First-principles data

We ran DFT (PBEsol) on O$_6$PPbPt (P312, no. 149) and found that its E$_f$ is -1.3 eV per atom.